First-principles data

Compound  Case  Theory  Remark  Position of the vertical +1 → 0 level above the top of the valence band of GaN [eV]  Franck-Condon shift in the final state of the +1 → 0 charge transition [eV]  Position of the vertical 0 → +1 level above the top of the valence band of GaN [eV]  Franck-Condon shift in the final state of the 0 → +1 charge transition [eV]  ΔQ (+1/0) [amu^½ Å]
gallium vacancy near the interface of HfO₂ with the (0001) surface of GaN  0.9 Å into the GaN from interface 1, the Ga face, (0001), of GaN against HfO2, at a site bonded to 3 N + 1 O  HSE06  one site in one model; a metastable level; the defect moves or rebonds away from this site; includes a wider rearrangement of the stack; not converged with the cell's size; this method missed its lab check; includes rebonding  4.18  1.58  1.19  1.41  12.4